Simulation summary

Within r2SCAN+U, sodium nickel gallium oxide (Na3NiGa2O6) in C2/m is found to have a mean atoms-in-molecules (AIM) basin volume for Na of 7.5 Å³, a mean atoms-in-molecules (AIM) basin volume for Ni of 7.8 Å³, a mean atoms-in-molecules (AIM) basin volume for Ga of 7.2 Å³ and a mean atoms-in-molecules (AIM) basin volume for O of 12.7 Å³.